First-principles data

amorphous gallium zinc oxide with an atomic Ga:Zn ratio of 2:1, O atom (bonded to 3 Ga; 3.48 Å from the defect) at an O vacancy holding two H (charge +2; as one H on metal and a hydroxyl; the missing O was bonded to 2 Ga and 1 Zn; nearest metals Zn at 1.7 Å, Ga at 1.8 Å, Ga at 3.1 Å, Ga at 3.3 Å and Ga at 3.3 Å) | DFT (r2SCAN) (remark: not checked against measurements; a learned potential made the glass; includes a lasting rearrangement of the glass; without the cell's charged background, about 0.2 eV higher per unit of positive charge; with the core hole its sign may differ) | initial-state O 1s core-level shift (CLS) from the mean O binding energy in the defect-free film: 0.92 eV | initial-state O 1s core-level binding energy shift relative to the same atom in the defect-free structure: 0.11 eV
alpha-quartz silicon(IV) oxide (P3221), B substituting for Si neighboring Ge substituting for Si, net spin 1 μB at charge 0 and 0 μB at charge -1 | DD-r2SCAN | acceptor ionization energy (1-/0): 3.80 eV | (1-/0) acceptor level below the conduction band: 6.78 eV
germanium (Ge), substitutional B atom neighboring a substitutional Si atom, at the measured lattice, charge -1, C3v symmetry, local vibrational mode: the 3rd highest of 4, 2-fold degenerate | DFT-PBEsol | ω_harm (64-site cell, 1 k-point): 339 cm-1
amorphous indium gallium oxide with an atomic In:Ga ratio of 1:5, O atom (bonded to 2 In and 1 Ga; 2.88 Å from the defect) at an O vacancy with one H 2.8 Å away (charge -1; as H on metal; the missing O was bonded to 3 Ga; the metals nearest to the vacant site are Ga at 1.5 Å, Ga at 1.7 Å, Ga at 2.2 Å, Ga at 3.2 Å and Ga at 3.3 Å) | HSE06 on r2SCAN geometries (remark: such values missed their lab check; a learned potential made the glass; metals trap two of the electrons, and in HSE06 such forms are almost never as stable as charge +1) | oxygen-17 quadrupolar coupling C_Q: 6.49 MHz